Computed values

[r²SCAN+rVV10] polar o-phase (Pca21) HfO2 (001) film with 2 layers of metal ions and vacuum on both sides, [001] polar axis, 1×2 in-plane cell, O²⁻ excess on the positive side and deficit on the negative side of 1 each per 52 Å² cell, sides defined by the as-cut polarization (remark: not checked against measurements; the film left that phase as it relaxed, and what it became depends on the search; rough, as the bare film leaves this phase): energy of the modified slab minus that of the bare slab, per pair of charges added to the faces = -0.935 eV
[r²SCAN+rVV10 on r²SCAN geometries] p(2×2)-reconstructed Si(100) slab (initially adsorbate-free, tilted dimers) with HBr added at an areal density of 0.8 nm⁻², recoil ejection of SiBr from the surface, SiBr with 3 Si-Si bonds to the surface given a translational kick straight out along the normal, its Si starting 2.09 Å under the highest atom, in a 1.18 nm² cell at 0 K (remark: the same calculation in r2SCAN missed its lab check on differences between elements' cohesive energies): frozen-geometry removal energy E_rem of neutral SiBr = 6.58 eV
[CCSD(T)//ωB97X-D3(BJ)] gaseous SMe, name: methanethiyl radical (remark: not checked against measurements): adiabatic IP (cation undergoes rearrangement) = 7.87 eV
[rev-vdW-DF2] CHCCHCC(ads) on Ir(100): q_ads (Bader) = -0.82 e, work function change upon adsorption at one adsorbate per 1.19 nm² = -0.58 eV, highest harmonic vibrational frequency of the adsorbate = 3037 cm-1
[RPBE//r²SCAN+rVV10] reconstructed (101) surface of α-cristobalite SiO2 with NH2, with 4.9 HCl per nm² adsorbed, reaction HCl(g) → HCl(surface, split or whole), simulation cell with a 1.63 nm² cross-section parallel to the surface (remark: not checked against measurements; the surface is metastable, as it has a lower form): integral reaction energy at this coverage, averaged from zero coverage = -0.57 eV, interval-averaged reaction energy (coverage from 3.7/nm² to the current coverage) = -0.37 eV
[HSE06] diamond-cubic germanium, substitutional S impurity complexed with interstitial O, charge-state-specific ground-state geometry: ΔE^f (q = +1, EF = Ev, hydrostatic, ΔV/V0 = -1.5%) = 121 meV, ΔE^f (q = +1, EF = Ev, hydrostatic, ΔV/V0 = +1.5%) = -121 meV, E_f(ε) − E_f(0) for charge state q = +1 with EF at the VBM, biaxial strain ε = -2% in the (001) plane, most favorable orientation = 269 meV, E_f(ε) − E_f(0) for charge state q = +1 with EF at the VBM, biaxial strain ε = +2% in the (001) plane, most favorable orientation = -78 meV, formation enthalpy change of the defect in charge state +1 with uniaxial loading along [110] to -1% strain, preferred orientation, Fermi energy at the valence-band edge = 43 meV, formation enthalpy change of the defect in charge state +1 with uniaxial loading along [110] to +1% strain, preferred orientation, Fermi energy at the valence-band edge = -97 meV
[r²SCAN molecular dynamics] Sb2Te3 (antimony telluride), antimony recoil atom, tetradymite structure, PKA bonded to 6 Te, 140-atom supercell at 0 K, r2SCAN+rVV10 lattice, recoil along [-0.38 -0.62 1 0.15], 31° from the nearest bond direction, impact parameter 1.5 Å with the Te atom 2.6 Å ahead (remark: not checked against measurements): minimum recoil energy to leave any persistent lattice defect = 7.24 eV
[r²SCAN+rVV10] (0001)-oriented β-Si3N4 with 6.0 NH2 and 6.0 NH surface species per nm², loss peak (mostly the scissor of NH2 bonded to Hf and Si) in the infrared difference spectrum (after less before, reacting groups only, field normal to the surface, 20 cm-1 line width) of the step N-H* + N-HfCl3* → (N)2HfCl2* + HCl (earlier: HfCl4 binds at N-H and loses Cl as HCl), cell covering 1.5 square nanometres (remark: not checked against measurements; the product may have lower forms): IIR lost per cell (one line of equal height) = 6.9 km/mol
[BEEF-vdW on rescaled rev-vdW-DF2 geometries] atomic S on the W(100) surface, 1.2 S atoms/nm², most stable site (remark: the same calculation in rev-vdW-DF2 missed its lab check on pure metals): sulfur chemisorption energy (gas reference: H2S minus H2, exothermic negative) = -2.98 eV
[r²SCAN+rVV10] ZrCl4 adsorbed on AlN(0001) with 3/4 ML F (three F per four top Al atoms), intact molecule, surface coverage 1.00 nm^-2 (remark: the slab has an unscreened polarization field; a bond of the surface opens): energy cost of deforming the surface to its adsorbed geometry = 1.62 eV, energy cost of distorting the adsorbate from its free geometry to its adsorbed geometry = 1.31 eV, interaction energy of adsorbate and substrate frozen in their adsorbed geometries = -6.38 eV, ΔEc,nl on adsorption (nonlocal dispersion term) = -0.50 eV, change in zero-point vibrational energy on adsorption = 0.04 eV, highest harmonic wavenumber of the adsorbate = 428 cm-1
[RPBE on rescaled rev-vdW-DF2 geometries] H absorbed interstitially below the stepped Rh(211) surface, 1.4 H nm⁻², minimum-energy site for 2.15 Å ≤ depth ≤ 4.3 Å: dissolution energy of hydrogen (reference: 0.5 H2 gas, negative means exothermic) = 0.41 eV
[PBEsol on HSE06 geometries] HfZrO4 (Pc), Al on Hf's site next to La on Zr's site, polar orthorhombic phase, Hf and Zr in alternate (001) planes, charge -1, spin 1/2, about C1 symmetry, nucleus: O with 1 Hf at 2.11 Å, 1 O at 2.11 Å and 2 Zr at 2.14 to 2.18 Å, 2.11 Å from the atom with the most spin (remark: this charge is never the stable one): ¹⁷O A_iso = -48.5 MHz, electron–nuclear dipolar coupling constant T for ¹⁷O (A∥ = A_iso + 2T) = -66.9 MHz, ¹⁷O quadrupole coupling constant = -5.45 MHz, integrated spin magnetization in the atom's Voronoi volume = 0.417 electrons
[r2SCAN] cubic AuAl2 (purple plague) (Fm-3m), isolated [110] nanowire with a diameter of 1.16 nm, made, Al16Au9 per period, 25 atoms in total: bond deficit of the ideal cut normalised to the bulk bond count (r_cut = 3.12 Å) = 22 %, fraction of atoms with CN < CN_bulk in the ideal bulk-truncated structure = 72 %
[r²SCAN+rVV10 with HSE06 band edges + a hydrogenic model with r²SCAN's band mass] rocksalt lead selenide, interstitial Na, at the chemical-potential limit giving the lowest formation energy, Δμ(Na) = -1.21 eV (elemental reference) (remark: a lower state may be missing; not checked against measurements): defect formation energy at the valence band maximum (q = 0) = 1.27 eV
[detailed balance with unit sticking on optB88-vdW//rev-vdW-DF2] Al(CH3CH(CH2)CH3)2(iPr-amd) adsorbed on Al-terminated NiAl(100), iPr-amd: N,N'-diisopropylacetamidinate (remark: the same calculation in rev-vdW-DF2 missed its lab check on binding energies): log10(k_des/s⁻¹) at 200 °C = -1.0, log10(k_des/s⁻¹) at 300 °C = 3.1, log10(k_des/s⁻¹) at 400 °C = 6.0
[r²SCAN+rVV10 on rev-vdW-DF2 geometries] adsorbate-free Al(111) surface, ordered monolayer of the phosphonic acid C6H7O3P (R-PO(OH)2 → RPO3H* + ½ H2, R = phenyl), grafting density 4.15 molecules/nm², 2 per simulation cell (remark: not checked against measurements): bare-substrate work function = 4.15 eV
[r2SCAN] amorphous In-Zn oxide (In:Zn = 1:1), O atom (bonded to 3 In and 1 Zn; 2.88 Å from the defect) at interstitial H (charge +1; as a hydroxyl; nearest metals In at 2.6 Å, Zn at 2.6 Å, In at 2.6 Å, In at 2.7 Å and In at 3.2 Å) (remark: not checked against measurements; a learned potential made the glass; without the cell's charged background, about 0.2 eV higher per unit of positive charge; with the core hole its sign may differ): O 1s BE shift (initial state only) vs. mean O BE of the defect-free film = 0.14 eV, initial-state O 1s core-level binding energy shift relative to the same atom in the defect-free structure = -0.15 eV
[RPBE//rev-vdW-DF2] N2H4* → 2 NH2* on C2H5-precovered Ru(0001) (5.9 C2H5/nm²), 1.02 nm² of surface per periodic cell (remark: the reactant is unbound in this method, so this means little): activation energy (Ea) relative to the adsorbed reactant state = 0.37 eV
[DD-r²SCAN] beta-gallium oxide (C2/m), Be atom occupying a Ga lattice site, Ga site type: 4 × O at mean 1.84 Å, spin polarization 2 μB at q = +1 and 1 μB at q = 0 (remark: the same atoms are lower as another defect; such values missed their lab check): PL FWHM (0 K, electron capture, initial charge +1) = 0.58 eV
[r2SCAN] a-InGaZnO (In:Ga:Zn = 2:1:3), Zn atom (bonded to 4 O; 3.25 Å from the defect) at interstitial H (charge -1; as a hydroxyl; nearest metals Zn at 2.4 Å, Ga at 2.4 Å, Zn at 2.4 Å, Zn at 2.7 Å and Ga at 3.1 Å) (remark: such values missed their lab check; a learned potential made the glass; it may ionize in a larger cell; metals trap two of the electrons, and in HSE06 such forms are almost never as stable as charge +1): zinc-67 quadrupolar coupling C_Q = 24.9 MHz, EFG asymmetry parameter η = 0.34
[RPBE] Se diffusion along the Σ5(210)[001] STGB in fcc Ag (remark: the same calculation in r2SCAN missed its lab check; may depend on the cell's width): change in diffusion activation energy from bulk to boundary (direction of lowest activation energy) = -0.35 eV, Qgb − Qv + E_seg (minimum over directions, E_seg < 0 for segregation) = -0.70 eV
[r²SCAN-D4/SMD//B3LYP-D4 with no outer waters] aqueous conversion of [SiO(C7H4O3)(OH)2]²⁻ (tetrahedral, singlet, ligand bound by 1 phenolic O) to [Si(C7H4O3)(OH)4]²⁻ (trigonal bipyramidal, singlet, ligand bound by 1 phenolic O), balanced by liquid water; ligand, in any protonation state: salicylate (remark: not checked against measurements): ΔG° at 25 °C = 7.2 kJ/mol
[LAK on r²SCAN geometries] amorphous oxide of Ga and Zn in the atomic ratio 1:2, O atom (of a hydroxyl; neighbours Zn at 1.94 Å (which has 4 O), Zn at 2.04 Å (4 O), Zn at 2.14 Å (4 O); H at 0.971 Å; 0.97 Å from the defect) at an O vacancy holding two H (charge +2; as one H on metal and a hydroxyl; the missing O was bonded to 1 Ga and 3 Zn; nearest metals Ga at 1.7 Å, Zn at 2.1 Å, Zn at 2.3 Å, Zn at 2.9 Å and Ga at 3.4 Å) (remark: such values missed their lab check; a learned potential made the glass): ¹⁷O quadrupolar coupling constant C_Q = -6.34 MHz, EFG asymmetry parameter η = 0.33
[rev-vdW-DF2] solid Dy2(C7H11O4)6 (C7H11O4 has SMILES CCOC(=O)C=C([O-])OCC), 2 formula units per primitive cell of the P-1 molecular crystal: density = 1.633 g/cm³
[HSE06] H-decorated O vacancy near the interface of amorphous Al2O3 on amorphous SiO2, in the amorphous SiO2, 1.7 Å away from interface 1 (remark: one site in one model; not checked against measurements): binding energy Eb referenced to an isolated H atom, positive for a bound state, with the defect charge unchanged at +1 = 4.17 eV, binding energy Eb referenced to an isolated H atom, positive for a bound state, with the defect charge unchanged at 0 = 0.55 eV, binding energy of H relative to a free H atom (positive if bound), Fermi level at midgap of amorphous Al2O3 = 3.78 eV, binding energy of H relative to a free H atom (positive if bound), Fermi level at the CBM of amorphous Al2O3 = 2.14 eV
[rev-vdW-DF2] hydroxylated MgO(111), with 13.1 bridging OH per nm², band of the O-H stretch of weakly hydrogen-bonded OH bonded to Hf and three Mg (the lower in wavenumber of 2 such; one mode per cell) at the reacting site after the step O-H* + Hf(NMe2)4 → O-Hf(NMe2)3* + HNMe2, 0.9 nm² cell (remark: such values missed their lab check in r2SCAN+rVV10; the product may have lower forms): wave number (harmonic) = 3598 cm-1
[LAK on r²SCAN geometries] amorphous oxide of In and Zn in the atomic ratio 5:1, metal with a share of the trapped electrons at an O vacancy (charge 0) (remark: such values missed their lab check, which had only other elements; a learned potential made the glass; most sites may ionize in a larger cell; some sites aren't minima in HSE06; some sites include a lasting rearrangement of the glass): mean magnitude of the ¹¹⁵In quadrupolar coupling constant C_Q over the 7 sites coordinated by 5 O = 229 MHz
[PBE0-D3(BJ)//ωB97X-D3(BJ)] gas-phase protolysis Ir(acac)(CO)2 + CH3CH(CH3)OH → Ir(CH3CH(CH3)O)(CO)2 + Hacac, Hacac: acetylacetone (enol), acac: acetylacetonate (remark: the same calculation in ωB97M-V missed its lab check on transition metals' reaction enthalpies): enthalpy change from reactants to products at 298 K = 130.8 kJ/mol
[harmonic transition-state theory on RPBE//rev-vdW-DF2] the reaction Hf(CH3O)(MeCp)2(NH)* → Hf(CH3O)(MeCp)2N* + H* on Hf/N-terminated HfN(100): log10(kf/s⁻¹) at 200 °C = 3.2, log10(kf/s⁻¹) at 300 °C = 4.8, log10(kf/s⁻¹) at 400 °C = 5.9, log10 of the backward rate constant in site⁻¹ s⁻¹ at 300 °C and unit coverages = -1.1
[r²SCAN+rVV10] SiMe3Cl adsorbed on bare amorphous Al2O3, intact molecule, surface coverage 0.90 nm^-2 (remark: one small patch, and a learned potential made the glass; at best metastable, as a reacted form is lower in r2SCAN+rVV10): shortest Cl(adsorbate)-Al(surface) bond length = 2.43 Å, largest change in d(Si–Cl) from the free to the adsorbed molecule = 0.084 Å, largest change in d(Si–C) from the free to the adsorbed molecule = -0.015 Å
[optB86b-vdW on r²SCAN geometries] cubic NiSi2 (nickel disilicide) (Fm-3m), Os dissolved, chemical-potential range limited by precipitation of the pure elements or by vacancies forming spontaneously, without other compounds as competing phases (remark: the same calculation in r2SCAN missed its lab check): Ni-rich equilibrium activation enthalpy of diffusion via V_Ni, with its most stable site as the zero of energy = 6.27 eV, equilibrium activation energy for diffusion by the Ni vacancy mechanism, relative to its most stable site (Si-rich limit) = 5.29 eV
[harmonic transition-state theory on r²SCAN+rVV10//rev-vdW-DF2] decomposition of adsorbed SiFCH3 to adsorbed CH3 and adsorbed SiF on Si/Ti-terminated Ti5Si3(0001) (remark: the same calculation in rev-vdW-DF2 missed its lab check on barriers; run without spin, with rev-vdW-DF2's change with spin added; the program warned about an electronic state): log10(kf/s⁻¹) at 200 °C = -2.5, log10(kf/s⁻¹) at 300 °C = 0.5, log10(kf/s⁻¹) at 400 °C = 2.5, log10 of the backward rate constant in site⁻¹ s⁻¹ at 300 °C and unit coverages = -1.9